At the HSE level, Cs2AgAuCl2F4 in Fmmm (remark: doubtful: the cell and its end members may not have kept one structure) shows an enthalpy of mixing ΔH_mix from the I4/mmm end members Cs2AgAuF6 and Cs2AgAuCl6 of 43.03 meV/atom. According to OFR2, Cs2AgAuCl5F in Fmm2 (remark: doubtful: it includes the strain energy of another functional's geometry) has an enthalpy of mixing ΔH_mix from the I4/mmm end members Cs2AgAuF6 and Cs2AgAuCl6 of 10.35 meV/atom.